DFT results

PtScP in No. 62
functional: r²SCAN
magnetic moment: 0.00 Bohr magnetons per atom

RhMgP in No. 189
functional: r²SCAN
magnetic moment: 0.00 Bohr magnetons per atom

MoTe2O7 in P21/c
functional: r2SCAN+rVV10
magnetic moment: 0.00 Bohr magnetons per atom

Mg2GaSn in Amm2
functional: r2SCAN+rVV10
magnetic moment: 0.00 Bohr magnetons per atom

Ga3O3N in No. 166
functional: PBEsol
magnetic moment: 0.00 Bohr magnetons per atom

Re2Sc in No. 227
functional: r²SCAN
magnetic moment: 0.00 Bohr magnetons per atom

Ba2SiSe4 in No. 11
functional: r²SCAN
magnetic moment: 0.00 Bohr magnetons per atom

AgHgSF in Pmma
functional: r²SCAN
magnetic moment: 0.00 Bohr magnetons per atom

SnZnSrSe4 in No. 40
functional: r²SCAN
magnetic moment: 0.00 Bohr magnetons per atom

SrRu2O6 in P-31m
functional: r²SCAN
magnetic moment: 0.00 Bohr magnetons per atom

CH2ClF in No. 4
functional: rev-vdW-DF2
magnetic moment: 0.00 Bohr magnetons per atom

MgPtF6 in Fm-3m
functional: r²SCAN
magnetic moment: 0.00 Bohr magnetons per atom

Nb6Mn3O11 in No. 164
functional: r²SCAN
magnetic moment: 0.00 Bohr magnetons per atom

Nb2Ca4O9 in No. 165
functional: HSE06
magnetic moment: 0.00 Bohr magnetons per atom

Ca2AgTaO6 in P21/m
functional: r²SCAN
magnetic moment: 0.00 Bohr magnetons per atom

Bi2La4Te in No. 122
functional: r2SCAN+rVV10
magnetic moment: 0.00 Bohr magnetons per atom

AlBi3S6 in No. 36
functional: r2SCAN+rVV10
magnetic moment: 0.00 Bohr magnetons per atom

CdSiN2 in No. 33
functional: r2SCAN+rVV10
magnetic moment: 0.00 Bohr magnetons per atom

HfSn2 in P6222
functional: r2SCAN+rVV10
magnetic moment: 0.00 Bohr magnetons per atom

SnZr2N in No. 194
functional: r²SCAN
magnetic moment: 0.00 Bohr magnetons per atom

L10 AlMn
functional: r²SCAN
magnetic moment: 0.00 Bohr magnetons per atom

Mo2PrSi2C in No. 123
functional: r²SCAN
remark: 4f moments left out
magnetic moment: 0.00 Bohr magnetons per atom

Nb2WSi2 in P4/mbm
functional: r²SCAN
magnetic moment: 0.00 Bohr magnetons per atom

Pd3Rh2 in No. 166
functional: PBEsol
magnetic moment: 0.00 Bohr magnetons per atom

HgAg2GeS4 in No. 121
functional: r2SCAN+rVV10
magnetic moment: 0.00 Bohr magnetons per atom

SnMnCaO4 in No. 74
functional: r2SCAN+U
magnetic moment: 0.00 Bohr magnetons per atom

PdRb2F6 in No. 186
functional: r2SCAN+rVV10
magnetic moment: 0.00 Bohr magnetons per atom

CuPdSr2 in No. 11
functional: r²SCAN
magnetic moment: 0.00 Bohr magnetons per atom

CaCu3Pt4O12 in Im-3
functional: r²SCAN
magnetic moment: 0.00 Bohr magnetons per atom

famatinite (Cu3SbS4)
functional: r2SCAN+rVV10
magnetic moment: 0.00 Bohr magnetons per atom

SnCaCl4 in No. 12
functional: HSE06
magnetic moment: 0.00 Bohr magnetons per atom

Zr4GaSe8 in No. 216
functional: r2SCAN+rVV10
magnetic moment: 0.00 Bohr magnetons per atom